Simulation summary

Task: estimate the r²SCAN result for a (001)-oriented surface of orthorhombic LiCaSb in Pnma (terminated by Li over Sb).
Answer: isotropic part of the surface stress tensor (positive for tension) 0.6 N/m

Task: estimate the r2SCAN+rVV10 result for triclinic LiZnI3 in P-1.
Answer: Zn–I nearest-neighbor distance 2.53 angstrom and Li–I nearest-neighbor distance 2.67 angstrom

Q: What does DD-RSH-CAM give for the point defect Si_Al in orthorhombic Zn2AlO2N in Cmc21?
A: The (0/+1) CTL above the VBM is 4.36 eV and the (0/+1) CTL below the CBM is 0.05 eV.

Q: What does r²SCAN give for a (100)-oriented surface of inverse perovskite Ca3SnO (terminated by a half layer of Ca2O over CaSn, from the bulk band edges) (remark: The ionisation energy lies outside the usual range, so it may be wrong)?
A: The ionization potential is 1.6 eV.

Q: What does HSE give for a (101)-oriented surface of tetragonal CO2 in P42/mnm (terminated by O over C, from the bulk band edges)?
A: The conduction band minimum below the vacuum level is 1.4 eV.

Q: What does PBE0 give for the point defect O_N in beta-Si3N4?
A: The metastable (0/+1) CTL above the VBM is 4.53 eV.

Q: What does r2SCAN with HSE06 band edges give for a terbium dopant on a lead site in tetragonal lead(II) titanate in P4mm, No. 99 (in the growth that favours it most) (remark: further charges may be stable)?
A: The E_form at the VBM (q = +1) is -1.59 eV and the E_form at the VBM (q = 0) is 1.42 eV.

Task: estimate the r²SCAN result for the (001) surface of UAs2 in P4/nmm (ending in As over U).
Answer: isotropic part of the surface stress tensor (positive for tension) 2.5 N/m

Q: What does r²SCAN give for the (105) surface of Ba2Ag2NiO2Se2 in I4/mmm (ending in half a plane of O over Ag)?
A: The local magnetic moment of the topmost Ni atoms is 1.36 μ_B.

Task: estimate the r2SCAN with HSE06 band edges result for the point defect Cl_O in monoclinic BaSn(PO4)2 in C2/m (site 4i at 0.31 0 0.88).
Answer: zero-phonon line energy E_ZPL for capture of a hole by the defect with charge -1 4.01 eV, Franck-Condon shift d_FC for capture of a hole by a center of charge -1 1.73 eV, average phonon energy for hole capture in charge state -1 61 meV, lower limit of the Huang-Rhys parameter for hole capture at q = -1 28.4, classical NMP hole-capture barrier (initial charge state -1) 0.75 eV and E_em (radiative h⁺ capture, initial charge -1) 2.28 eV

Q: What does r2SCAN with HSE06 band edges give for the point defect F_O in rhombohedral BaMg3(CO3)4 in R32 (site 9e at 0.87 0 0.5)?
A: The zero-phonon line energy E_ZPL for capture of a hole by the defect with charge 0 is 3.49 eV, the Franck-Condon shift d_FC for capture of a hole by a center of charge 0 is 2.66 eV, the average phonon energy for hole capture in charge state 0 is 73 meV and the classical NMP hole-capture barrier (initial charge state 0) is 0.07 eV.

Q: What does HSE give for Ca on Hf's site next to Nb on Hf's site in monoclinic HfO2 in P21/c (remark: shallow levels aren't counted)?
A: The lowest stable charge state is -3 e.